Computed values

The (100) facet of monoclinic PtTa₅ (C2/m) (film 4.8 angstroms in thickness) was studied in HSE06, where its calculated band gap equals 0.00 eV. Within r²SCAN+SOC, orthorhombic Ir₅PtSc₆ (Cmmm) is found to have a volume of 16.7 Å³/atom. A neutral In vacancy in CaIn2Bi (P4/mmm) (32-atom cell) was studied in r2SCAN, where its density of states within about 0.4 eV of the Fermi level equals 0.424 states/eV per atom. Within optPBE-vdW, the (11-20) surface of Ca4In3 (R-3) (14.5 Å film) (remark: doubtful: it includes the strain energy of another functional's geometry) is found to have a surface energy of 0.74 J/m2. A sheet of monoclinic HfS₂Se₂Zr (C2/m) (3 layers thick) was studied in r²SCAN+rVV10, where its cleavage energy equals 0.31 J/m2. Within PBEsol, cubic BeSe₂ (Pa3̄) is found to have a formation energy of -0.33 eV/atom. A ruthenium-on-cobalt substitution in tetragonal CoFe₆Ni₅ (P4/mmm) (sublattice concentration 1/4) was studied in PET-OMat-S (machine-learned potential), where its substitution energy equals 0.58 eV. Within optB88-vdW, a tantalum-on-platinum substitution in rhombohedral PtTe (R3̄m) (sublattice concentration 1/14) (remark: doubtful: it includes the strain energy of another functional's geometry) is found to have a substitution energy of -0.29 eV. Cu5In (P-62m) was studied in HSE06, where its density of states within about 0.2 eV of the Fermi level equals 0.226 states/eV per atom. The neutral rhodium vacancy in trigonal AsRhTi (P31m) (pure-element reservoirs, 27-atom supercell) was studied in PET-OMAD-S (machine-learned potential), where its formation energy equals 1.10 eV. Within r2SCAN, a silicon-on-gallium substitution (next to 4 Sb) in orthorhombic AlAsGa₃Sb₃ (Pmm2) (sublattice concentration 1/12) is found to have a lattice constant a of 4.263 Å, a lattice constant b of 8.560 Å, a lattice constant c of 6.023 Å, a mean distance from the doped site to its 4 nearest neighbours of 2.614 Å and a change in volume per atom of 0.573 %. Within r²SCAN+SOC, the (11-20) surface of BaPdGe2 (R-3m) (6.4 Å film) (remark: doubtful) is found to have a density of states within about 0.2 eV of the Fermi level of 0.502 states/eV per atom.